Computed values

| Compound | Space group | System | Functional | Remark | Calculated smallest direct gap [eV] |
|---|---|---|---|---|---|
| As4PbS8 | F-43m | at a pressure of 4.5 GPa | TASK | doubtful: the gap is so narrow that the bands may be crossed or inverted | 1.206 |